| compound | space group | case | theory | remark | binding energy of the solute–vacancy pair (positive values mean binding) [eV] |
|---|---|---|---|---|---|
| MoN | Pnma | Y migration by the vacancy mechanism, on Mo's site, paired with a vacancy of Mo, axes b < c < a | r2SCAN | not checked against measurements; the perfect host can distort, which makes this less sure; a structure wasn't relaxed in its final electronic state | 1.02 |
| hexagonal Ti$_2$AlC | P6$_3$/mmc | vacancy-mediated Be diffusion, substitutional on the Al site, paired with V_Al | r2SCAN | not checked against measurements | 0.05 |
| trigonal W$_2$C | P$\bar{3}$1m | vacancy-mediated Mg diffusion, substitutional on the W site, paired with V_W | optB86b-vdW on r2SCAN geometries | not checked against measurements | 0.06 |
| cubic NiAl | Pm$\bar{3}$m | vacancy-mediated Ca diffusion, begun from Ca on an Ni site and an Ni vacancy, lowest pair configuration with Ca relocated to an Al site | optB86b-vdW on r2SCAN geometries | not checked against measurements; may not be converged with the cell's size; the host rearranges differently round the pair and the lone vacancy | 0.16 |
| cubic RuTi | Pm$\bar{3}$m | vacancy-mediated Au diffusion, substitutional on the Ti site, paired with V_Ti | r2SCAN | not checked against measurements; may not be converged with the cell's size | -0.26 |
| hexagonal Ti$_5$Si$_3$ | P6$_3$/mcm | vacancy-mediated Hf diffusion, substitutional on the Ti site, paired with V_Ti | optB86b-vdW on r2SCAN geometries | not checked against measurements; a structure wasn't relaxed in its final electronic state | 0.02 |
| hexagonal HfB$_2$ | P6/mmm | vacancy-mediated Mg diffusion, substitutional on the Hf site, paired with V_Hf | RPBE on r2SCAN geometries | not checked against measurements; may not be converged with the cell's size | -0.32 |
| cubic Mo$_3$Al | Pm$\bar{3}$n | vacancy-mediated Ag diffusion, substitutional on the Mo site, paired with V_Mo | PBEsol on r2SCAN geometries | not checked against measurements | 1.35 |
| tetragonal Ti$_2$CN | I4$_1$/amd | vacancy-mediated In diffusion, ordered alloy, substitutional on the Ti site, paired with a Ti vacancy | PBEsol on r2SCAN geometries | not checked against measurements | 0.14 |
| cubic TaC | Fm$\bar{3}$m | vacancy-mediated Os diffusion, substitutional on the C site, paired with V_C | optB86b-vdW on r2SCAN geometries | not checked against measurements | 0.12 |
| Ni2Si | Pnma | W migration by the vacancy mechanism, on Ni's site, paired with a vacancy of Ni, axes b < a < c | RPBE on r2SCAN geometries | not checked against measurements | 0.14 |
| cubic NbC | Fm$\bar{3}$m | vacancy-mediated Si diffusion, substitutional on the C site, paired with V_C | RPBE on r2SCAN geometries | not checked against measurements; the ideal crystal is unstable in this method | -0.02 |
| Mo2C | Pbcn | Au migration by the vacancy mechanism, on Mo's site, paired with a vacancy of Mo, axes a < c < b | PBEsol on r2SCAN geometries | not checked against measurements | 0.54 |